When an O atom (bonded to 2 Ga and 1 Zn; 3.44 Å from the defect) at an O vacancy (charge +2; the missing O was bonded to 2 In, 1 Ga and 1 Zn; nearest metals In at 2.3 Å, Zn at 2.5 Å, In at 3.0 Å, Ga at 3.3 Å and Ga at 3.4 Å) in amorphous InGaZnO4 (cooled at 270 K/ps) is calculated with r2SCAN meta-GGA (remark: not checked against measurements; a learned potential made the glass; includes a lasting rearrangement of the glass; without the cell's charged background, about 0.2 eV higher per unit of positive charge; with the core hole its sign may differ), the initial-state O 1s core-level binding energy shift relative to the O average in the defect-free film is 0.41 eV and the O 1s BE shift (initial state only, same atom, defective minus pristine) is 0.16 eV.